Computed values

formula  symmetry  system  functional  result
Gd1 Rb1 S2  R-3m  recoil-free γ-ray resonance absorption by gadolinium-155  r2SCAN+rVV10  gadolinium isomer shift δIS (rel. to source in SmPd3 matrix) 0.51 mm/s; electric quadrupole interaction parameter eQV_zz for gadolinium 2.24 mm/s; EFG Vzz (Gd) 5.09 ×10²¹ V/m²; EFG asymmetry parameter η at the Gd site 0.01
Rh4 Sn13 U3  Pm-3n  recoil-free γ-ray resonance absorption by tin-119  r²SCAN  average isomer shift relative to CaSnO3 or SnO2 2.10 mm/s
O24 P6 Sb3 V1  P1  -  r2SCAN+U  closest P–O contact distance 1.48 Å; closest Sb–O contact distance 1.96 Å; closest V–O contact distance 1.97 Å
Hf3 Pd3 Sb4  I-43d  -  r²SCAN  hydrostatic pressure coefficient of the energy gap -0.2 meV/GPa; calculated V(dE_g/dV) 0.03 eV; calculated direct-gap volume deformation potential aV -0.99 eV; bulk modulus B 129 GPa
B2 Ni5 O10 Zr1  Pmc21  -  r2SCAN+U  mean net atomic charge of Ni from Bader analysis 1.33 e; mean net atomic charge of Zr from Bader analysis 2.66 e; mean net atomic charge of B from Bader analysis 2.41 e; mean net atomic charge of O from Bader analysis -1.41 e
Ba1 Ca1 Mg1 P2  Cmc21  -  r2SCAN+SOC  band gap Eg including spin-orbit coupling (r2SCAN) 1.07 eV
I1 La5 Sn3  P63/mcm  -  r²SCAN  unscreened plasma energy of the conduction electrons 1.39 eV; smallest eigenvalue of the unscreened plasma frequency tensor 1.12 eV; lowest plasmon energy ħω_pl 8.18 eV; absorptance averaged over the solar spectrum in the opaque limit 54 %; VLT (10 nm film) 28 %; bandwidth of hyperbolic dispersion 0.00 eV
Cl8 Cs3 Rb1 Zn2  P-3m1  -  r2SCAN+rVV10  Zn quadrupolar coupling constant CQ (absolute value) 10.5 MHz; highest-frequency Zn NQR line 3.15 MHz